Calculated properties

## ordered InP0.5As0.5 in R3m, rhombohedral, C_P defect (site 1 of 4), 1/12 substitution
HSE06 results
calculated widest gap in the density of states around E_F: 0.656 eV
calculated E_LUMO − E_HOMO: 0.000 eV